Calculated properties

PBE predicts that neutral C_i in face-centered cubic palladium (27 atoms per supercell, pure elements as reference) (remark: doubtful: it includes the strain energy of another functional's geometry) has an E_f of 1.23 eV.
r²SCAN gives neutral H_i in KReO4 (potassium tetraoxorhenate(VII)) (C2/c) (24 atoms per supercell, pure elements as reference) (remark: doubtful: it includes the strain energy of another functional's geometry) an E_f of 0.95 eV.
r²SCAN gives neutral v_Te (site 5 of 7) in ordered GeSb2Se0.5Te3.5 (P1) (28 atoms per supercell, pure elements as reference) (remark: doubtful: it includes the strain energy of another functional's geometry) an E_f of 1.31 eV.
PBEsol predicts that neutral v_Si in NdRh2Si2 (I4/mmm) (25 atoms per supercell, pure elements as reference) has an E_f of 3.49 eV.